First-principles data

crystal & case & functional & remark & result \\
\hline
amorphous In-Ga oxide (In:Ga = 1:2) & O atom (bonded to 4 Ga; 3.28 Å from the defect) at interstitial H (charge -1; as a hydroxyl; nearest metals Ga at 2.4 Å, Ga at 2.4 Å, Ga at 2.5 Å, In at 2.6 Å and Ga at 3.1 Å) & DFT (r2SCAN) & such values missed their lab check; a learned potential made the glass; metals trap two of the electrons, and in HSE06 such forms are almost never as stable as charge +1; includes a lasting rearrangement of the glass & ¹⁷O quadrupolar coupling constant C_Q -3.00 MHz; asymmetry parameter η of the electric field gradient tensor 0.37 \\
amorphous oxide of Ga and Zn in the atomic ratio 1:2 & O atom (bonded to 1 Ga and 2 Zn; 2.22 Å from the defect) at interstitial H (charge +1; as a hydroxyl; nearest metals Zn at 2.5 Å, Ga at 2.5 Å, Zn at 2.6 Å, Zn at 2.9 Å and Zn at 3.1 Å) & LAK on r2SCAN geometries & such values missed their lab check; a learned potential made the glass & ¹⁷O quadrupolar coupling constant C_Q -3.95 MHz \\
a-InGaZnO (In:Ga:Zn = 1:1:2) & O atom (bonded to 3 In and 1 Zn; 3.08 Å from the defect) at an O vacancy (charge 0; the missing O was bonded to 1 In and 2 Zn; nearest metals Zn at 1.6 Å, Zn at 1.6 Å, In at 2.1 Å, Zn at 2.8 Å and In at 3.0 Å) & HSE06 on r2SCAN geometries & such values missed their lab check; a learned potential made the glass & ¹⁷O quadrupolar coupling constant C_Q 1.54 MHz \\
amorphous Ga2O3 & O atom (bonded to 3 Ga; 2.56 Å from the defect) at an O vacancy (charge +2; the missing O was bonded to 3 Ga; nearest metals Ga at 2.4 Å, Ga at 2.7 Å, Ga at 2.8 Å, Ga at 3.0 Å and Ga at 3.0 Å) & DFT (r2SCAN) & such values missed their lab check; a learned potential made the glass & ¹⁷O quadrupolar coupling constant C_Q 3.53 MHz; asymmetry parameter η of the electric field gradient tensor 0.06 \\
amorphous oxide of In and Ga in the atomic ratio 2:1 & O atom (bonded to 2 In and 1 Ga at 1.81 to 2.14 Å), quenched structure 7, no defects & r2SCAN with semicore states & such values missed their lab check; a learned potential made the glass & ¹⁷O quadrupolar coupling constant C_Q 5.69 MHz \\
amorphous Ga-Zn oxide (Ga:Zn = 1:5) & O atom (bonded to 1 Ga and 3 Zn; 3.22 Å from the defect) at an O vacancy holding one H (charge +1; as H on metal; the missing O was bonded to 4 Zn; nearest metals Zn at 1.9 Å, Zn at 2.0 Å, Zn at 2.0 Å, Zn at 2.4 Å and Zn at 3.1 Å) & HSE06 on r2SCAN geometries & such values missed their lab check; a learned potential made the glass & ¹⁷O quadrupolar coupling constant C_Q 3.40 MHz \\
amorphous In-Ga-Zn oxide (In:Ga:Zn = 2:1:2) & O atom (bonded to 1 In, 1 Ga and 2 Zn; 3.52 Å from the defect) at interstitial H (charge -1; as a hydroxyl; nearest metals Zn at 2.6 Å, Zn at 2.7 Å, In at 2.7 Å, Ga at 3.0 Å and Zn at 3.2 Å) & HSE06 on r2SCAN geometries & such values missed their lab check; a learned potential made the glass; it may ionize in a larger cell; metals trap two of the electrons, and in HSE06 such forms are almost never as stable as charge +1; includes a lasting rearrangement of the glass & ¹⁷O quadrupolar coupling constant C_Q -3.07 MHz \\
a-InGaZnO (In:Ga:Zn = 4:1:1) & O atom (bonded to 1 In and 2 Ga; to 1 In and 3 Ga without the defect; 3.85 Å from the defect) at interstitial H (charge -1; as a hydroxyl; nearest metals In at 2.6 Å, In at 2.6 Å, In at 2.7 Å, Ga at 3.1 Å and In at 3.1 Å) & LAK on r2SCAN geometries & such values missed their lab check; a learned potential made the glass; metals trap two of the electrons, and in HSE06 such forms are almost never as stable as charge +1; includes a lasting rearrangement of the glass & ¹⁷O quadrupolar coupling constant C_Q 5.02 MHz \\
a-InGaZnO (In:Ga:Zn = 3:1:2) & O atom (neighbours Zn at 1.94 Å (which has 4 O), In at 2.08 Å (6 O), In at 2.21 Å (6 O), In at 2.28 Å (6 O); 2.69 Å from the defect) at interstitial H (charge -1; as H on metal; nearest metals In at 1.8 Å, Zn at 2.0 Å, Ga at 2.7 Å, In at 2.8 Å and Zn at 2.9 Å) & HSE06 on r2SCAN geometries & such values missed their lab check; a learned potential made the glass; usually not the lowest form at this charge; includes a lasting rearrangement of the glass; the sign means little, as η is near 1 & ¹⁷O quadrupolar coupling constant C_Q -2.76 MHz; asymmetry parameter η of the electric field gradient tensor 0.98 \\
amorphous In-Zn oxide (In:Zn = 2:1) & O atom (bonded to 3 In and 1 Zn at 2.07 to 2.18 Å), defect-free, quenched sample 3 & r2SCAN with semicore states & such values missed their lab check; a learned potential made the glass & ¹⁷O quadrupolar coupling constant C_Q 2.82 MHz \\
a-InGaZnO (In:Ga:Zn = 1:3:6) & O atom (bonded to 1 Ga and 3 Zn at 1.82 to 2.07 Å), quenched structure 6, no defects & r2SCAN with semicore states & such values missed their lab check; a learned potential made the glass; the sign means little, as η is near 1 & ¹⁷O quadrupolar coupling constant C_Q -2.06 MHz \\
a-InGaZnO (In:Ga:Zn = 2:3:1) & O atom (bonded to 1 In, 1 Ga and 1 Zn; 2.83 Å from the defect) at an O vacancy holding one H (charge +1; as H on metal; the missing O was bonded to 2 In and 1 Ga; nearest metals Ga at 1.9 Å, In at 1.9 Å, In at 2.5 Å, Ga at 2.9 Å and Zn at 3.0 Å) & HSE06 on r2SCAN geometries & such values missed their lab check; a learned potential made the glass & ¹⁷O quadrupolar coupling constant C_Q 6.09 MHz \\
a-InGaZnO (In:Ga:Zn = 2:1:3) & O atom (of a hydroxyl; neighbours Zn at 2.06 Å (which has 4 O), Zn at 2.07 Å (4 O), In at 2.27 Å (5 O); H at 0.967 Å; 0.97 Å from the defect) at an O vacancy holding two H (charge +2; as one H on metal and a hydroxyl; the missing O was bonded to 3 In and 1 Zn; nearest metals In at 2.1 Å, In at 2.1 Å, Zn at 2.5 Å, In at 2.6 Å and Zn at 3.2 Å) & LAK on r2SCAN geometries & such values missed their lab check; a learned potential made the glass & ¹⁷O quadrupolar coupling constant C_Q -7.42 MHz; asymmetry parameter η of the electric field gradient tensor 0.14 \\
amorphous oxide of In and Ga in the atomic ratio 1:5 & O atom (bonded to 1 In and 2 Ga; 2.92 Å from the defect) at an O vacancy holding one H (charge +1; as H on metal; the missing O was bonded to 3 Ga; nearest metals Ga at 1.8 Å, Ga at 2.0 Å, Ga at 2.1 Å, Ga at 3.1 Å and Ga at 3.6 Å) & DFT (r2SCAN) & such values missed their lab check; a learned potential made the glass & ¹⁷O quadrupolar coupling constant C_Q 5.06 MHz; asymmetry parameter η of the electric field gradient tensor 0.41 \\
a-InGaZnO (In:Ga:Zn = 2:1:1) & O atom (bonded to 1 In, 1 Ga and 2 Zn at 1.83 to 2.26 Å), quenched structure 8, no defects & r2SCAN with semicore states & such values missed their lab check; a learned potential made the glass & ¹⁷O quadrupolar coupling constant C_Q 3.43 MHz \\
a-InGaZnO (In:Ga:Zn = 1:4:1) & O atom (bonded to 2 Ga and 1 Zn at 1.86 to 1.92 Å), quenched structure 4, no defects & LAK on r2SCAN geometries & such values missed their lab check; a learned potential made the glass & ¹⁷O quadrupolar coupling constant C_Q 4.96 MHz \\
amorphous oxide of In and Zn in the atomic ratio 1:5 & O atom (bonded to 2 In and 2 Zn; 2.96 Å from the defect) at interstitial H (charge +1; as a hydroxyl; nearest metals Zn at 2.2 Å, Zn at 2.3 Å, Zn at 2.4 Å, Zn at 2.5 Å and Zn at 2.6 Å) & DFT (r2SCAN) & such values missed their lab check; a learned potential made the glass & ¹⁷O quadrupolar coupling constant C_Q 2.16 MHz; asymmetry parameter η of the electric field gradient tensor 0.88 \\
amorphous oxide of Ga and Zn in the atomic ratio 5:1 & O atom (bonded to 3 Ga; 3.71 Å from the defect) at interstitial H (charge -1; as a hydroxyl; nearest metals Zn at 2.2 Å, Ga at 2.6 Å, Ga at 2.7 Å, Ga at 2.8 Å and Ga at 2.9 Å) & DFT (r2SCAN) & such values missed their lab check; a learned potential made the glass; metals trap two of the electrons; includes a lasting rearrangement of the glass & ¹⁷O quadrupolar coupling constant C_Q 4.11 MHz; asymmetry parameter η of the electric field gradient tensor 0.75 \\
amorphous oxide of Ga and Zn in the atomic ratio 1:1 & O atom (bonded to 1 Ga and 3 Zn; 2.95 Å from the defect) at an O vacancy holding two H (charge +2; as one H on metal and a hydroxyl; the missing O was bonded to 2 Ga and 1 Zn; nearest metals Ga at 1.8 Å, Zn at 2.2 Å, Ga at 2.9 Å, Zn at 3.1 Å and Ga at 3.2 Å) & HSE06 on r2SCAN geometries & such values missed their lab check; a learned potential made the glass & ¹⁷O quadrupolar coupling constant C_Q -2.03 MHz \\
low-density amorphous InGaZnO$_4$ (5.24 g/cm³) & O atom (bonded to 2 Ga and 1 Zn; 3.34 Å from the defect) at an O vacancy holding one H (charge -1; as H on metal; the missing O was bonded to 2 In and 1 Zn; nearest metals In at 1.5 Å, In at 1.8 Å, Zn at 2.1 Å, Ga at 3.3 Å and Zn at 3.5 Å) & DFT (r2SCAN) & such values missed their lab check; a learned potential made the glass; it may ionize in a larger cell; metals trap two of the electrons, and in HSE06 such forms are almost never as stable as charge +1 & ¹⁷O quadrupolar coupling constant C_Q 4.93 MHz; asymmetry parameter η of the electric field gradient tensor 0.80 \\
amorphous oxide of In and Zn in the atomic ratio 1:3 & O atom (bonded to 1 In and 3 Zn; 2.76 Å from the defect) at two interstitial H from a split H2 (charge 0; as one H on metal and a hydroxyl; the metals nearest to either H are Zn at 1.6 Å, Zn at 1.7 Å, Zn at 2.5 Å, Zn at 2.5 Å and In at 2.7 Å) & DFT (r2SCAN) & such values missed their lab check; a learned potential made the glass; includes a lasting rearrangement of the glass & ¹⁷O quadrupolar coupling constant C_Q 3.51 MHz; asymmetry parameter η of the electric field gradient tensor 0.38 \\
amorphous oxide of In and Zn in the atomic ratio 1:2 & O atom (bonded to 2 In and 2 Zn at 1.95 to 2.51 Å), quenched structure 6, no defects & LAK on r2SCAN geometries & such values missed their lab check; a learned potential made the glass; the sign means little, as η is near 1 & ¹⁷O quadrupolar coupling constant C_Q 2.67 MHz \\
amorphous oxide of In and Zn in the atomic ratio 1:1 & O atom (neighbours Zn at 1.95 Å (which has 4 O), In at 2.09 Å (5 O), In at 2.16 Å (6 O), In at 2.23 Å (5 O); 2.56 Å from the defect) at an O vacancy holding one H (charge +1; as H on metal; the missing O was bonded to 3 In and 1 Zn; nearest metals Zn at 1.8 Å, In at 2.2 Å, In at 2.3 Å, In at 2.8 Å and In at 2.9 Å) & HSE06 on r2SCAN geometries & such values missed their lab check; a learned potential made the glass & ¹⁷O quadrupolar coupling constant C_Q -1.94 MHz; asymmetry parameter η of the electric field gradient tensor 0.82 \\
a-InGaZnO (In:Ga:Zn = 1:2:1) & O atom (bonded to 3 Ga; 2.41 Å from the defect) at interstitial H (charge -1; as H on metal; nearest metals Zn at 1.6 Å, Ga at 1.9 Å, Ga at 3.0 Å, Ga at 3.1 Å and Ga at 3.2 Å) & HSE06 on r2SCAN geometries & such values missed their lab check; a learned potential made the glass; usually not the lowest form at this charge & ¹⁷O quadrupolar coupling constant C_Q 5.31 MHz \\
a-InGaZnO (In:Ga:Zn = 10:1:1) & O atom (bonded to 3 In and 1 Zn; 3.51 Å from the defect) at an O vacancy with one H 3.1 Å away (charge -1; as H on metal; the missing O was bonded to 4 In; the metals nearest to the vacant site are In at 1.7 Å, In at 1.9 Å, In at 2.2 Å, In at 3.1 Å and In at 3.7 Å) & HSE06 on r2SCAN geometries & such values missed their lab check; a learned potential made the glass; it may ionize in a larger cell; metals trap two of the electrons, and in HSE06 such forms are almost never as stable as charge +1 & ¹⁷O quadrupolar coupling constant C_Q 3.44 MHz \\
amorphous oxide of In and Ga in the atomic ratio 3:1 & O atom (bonded to 2 In and 1 Ga; 2.25 Å from the defect) at an O vacancy holding one H (charge -1; as H on metal; the missing O was bonded to 3 In and 1 Ga; nearest metals In at 1.9 Å, In at 2.0 Å, Ga at 2.1 Å, In at 2.7 Å and Ga at 3.7 Å) & HSE06 on r2SCAN geometries & such values missed their lab check; a learned potential made the glass; it may ionize in a larger cell; metals trap two of the electrons, and in HSE06 such forms are almost never as stable as charge +1 & ¹⁷O quadrupolar coupling constant C_Q 6.40 MHz \\
a-InGaZnO (In:Ga:Zn = 3:1:1) & O atom (bonded to 1 In and 2 Ga; 2.78 Å from the defect) at an O vacancy holding two H (charge +2; as one H on metal and a hydroxyl; the missing O was bonded to 2 In and 1 Ga; nearest metals Ga at 1.7 Å, In at 2.3 Å, In at 2.9 Å, In at 3.3 Å and Zn at 3.4 Å) & LAK on r2SCAN geometries & such values missed their lab check; a learned potential made the glass; includes a lasting rearrangement of the glass & ¹⁷O quadrupolar coupling constant C_Q 2.78 MHz \\
amorphous oxide of In and Zn in the atomic ratio 5:1 & O atom (bonded to 4 In; 3.09 Å from the defect) at an O vacancy holding two H (charge +2; as one H on metal and a hydroxyl; the missing O was bonded to 3 In; nearest metals In at 2.0 Å, In at 2.3 Å, In at 2.7 Å, Zn at 2.8 Å and In at 3.5 Å) & HSE06 on r2SCAN geometries & such values missed their lab check; a learned potential made the glass & ¹⁷O quadrupolar coupling constant C_Q -2.03 MHz \\
a-InGaZnO (In:Ga:Zn = 1:3:2) & O atom (bonded to 2 Ga and 1 Zn; 3.13 Å from the defect) at an O vacancy (charge 0; the missing O was bonded to 2 Ga and 1 Zn; nearest metals Ga at 1.7 Å, Ga at 1.7 Å, Zn at 2.8 Å, Ga at 3.2 Å and Ga at 3.3 Å) & HSE06 on r2SCAN geometries & such values missed their lab check; a learned potential made the glass & ¹⁷O quadrupolar coupling constant C_Q 5.00 MHz \\
amorphous oxide of Ga and Zn in the atomic ratio 2:1 & O atom (bonded to 2 Ga and 2 Zn; to 2 Ga and 1 Zn without the defect; 3.61 Å from the defect) at interstitial H (charge -1; as H on metal; nearest metals Zn at 1.7 Å, Ga at 1.7 Å, Ga at 3.2 Å, Ga at 3.3 Å and Ga at 3.4 Å) & HSE06 on r2SCAN geometries & such values missed their lab check; a learned potential made the glass; usually not the lowest form at this charge; includes a lasting rearrangement of the glass & ¹⁷O quadrupolar coupling constant C_Q 3.92 MHz \\
a-InGaZnO (In:Ga:Zn = 3:2:1) & O atom (bonded to 1 In, 1 Ga and 1 Zn; 3.20 Å from the defect) at an O vacancy (charge +2; the missing O was bonded to 1 Ga and 3 Zn; nearest metals Zn at 2.4 Å, Zn at 2.5 Å, Zn at 2.6 Å, Ga at 2.7 Å and In at 3.1 Å) & DFT (r2SCAN) & such values missed their lab check; a learned potential made the glass & ¹⁷O quadrupolar coupling constant C_Q 3.94 MHz; asymmetry parameter η of the electric field gradient tensor 0.80 \\
In$_2$O$_3$ with an amorphous structure & O atom (bonded to 4 In; 3.01 Å from the defect) at interstitial H (charge -1; as H on metal; nearest metals In at 1.9 Å, In at 2.0 Å, In at 2.8 Å, In at 3.3 Å and In at 3.6 Å) & HSE06 on r2SCAN geometries & such values missed their lab check; a learned potential made the glass; usually not the lowest form at this charge & ¹⁷O quadrupolar coupling constant C_Q 2.67 MHz \\